Simulation summary

RaSrSTe (R3m) by PBEsol => E_form -1.8 eV/atom
CaPd4O8 (R-3m, rhombohedral) by PBEsol => E_form -0.8 eV/atom